rev-vdW-DF2 gives C adlayer on the Ni(111) surface (0.85 nm² surface supercell) (remark: the surface itself rearranges) a Φ at 9.4 adsorbates per nm² of 5.17 eV and an average net Bader charge on each adsorbate at 9.4 nm^-2 of -0.76 e.
PBEsol on HSE06 geometries predicts that the Fᵢ-Hᵢ complex in monoclinic ZrO₂ (No. 14) (charge +1, spin 1/2, about C1 symmetry, nucleus: Zr with 7 O at 2.05 to 2.28 Å, 4.29 Å from the atom with the most spin) has an e²qQ/h (⁹¹Zr) of -27.2 MHz and a site spin magnetisation (Voronoi-cell integration) of 0.007 electrons.